Computed values

With r²SCAN, we obtain for the O-decorated V_N near the interface between Si3N4 and the polar Al0.25Ga0.75N surfaces (1.2 Å into amorphous Si3N4 from interface 1 (metal-polar Al0.25Ga0.75N(0001)/Si3N4)) (remark: one site in one model; not checked against measurements) a binding energy of O relative to a free O atom (positive if bound), charge state +1 before and after binding of 8.91 eV, an Eb vs. free O atom (EF = EV of Al0.25Ga0.75N, positive when bound) of 8.08 eV, a binding energy with respect to free atomic oxygen for a mid-gap Fermi level in Al0.25Ga0.75N (positive means favourable) of 8.91 eV and an energy released on binding a free O atom with the Fermi level at the bottom of the Al0.25Ga0.75N conduction band of 8.01 eV. Calculations on a Si dangling bond (backed by three O) with added O near the interface of SiO2 on Si0.5Ge0.5(001) strained to Si (3.2 Å into the amorphous SiO2 from interface 2) with HISS (remark: one site in one model; the site was built around H, so may be tight; a lower structure may be missing; the passivant also bonds to other atoms; not checked against measurements) yield a binding energy of O relative to a free O atom (positive if bound), charge state -1 before and after binding of 8.27 eV, an Eb vs. free O atom (EF = EV of Si0.5Ge0.5, positive when bound) of 6.92 eV, a binding energy with respect to free atomic oxygen for a mid-gap Fermi level in Si0.5Ge0.5 (positive means favourable) of 7.41 eV and an energy released on binding a free O atom with the Fermi level at the bottom of the Si0.5Ge0.5 conduction band of 7.90 eV. Calculations on a V_N–O complex near the Al2O3/GaN(0001) interface (interface 2 (Al2O3 on N-polar GaN(000-1)), 0.9 Å into the GaN) with HSE06 (remark: one site in one model; not checked against measurements) yield a binding energy of O relative to a free O atom (positive if bound), charge state +1 before and after binding of 7.58 eV, a binding energy of O relative to a free O atom (positive if bound), charge state -1 before and after binding of 6.97 eV, a binding energy with respect to free atomic oxygen for a mid-gap Fermi level in GaN (positive means favourable) of 7.58 eV and an energy released on binding a free O atom with the Fermi level at the bottom of the GaN conduction band of 7.58 eV.